Computed values

1. Al2Cl5F (I4/mmm): vdW-DF-cx (remark: doubtful: it includes the strain energy of another functional's geometry) E$_{mix}$ (ref. AlF$_{3}$ and AlCl$_{3}$, both Pm$\bar{3}$m) 72.06 meV/atom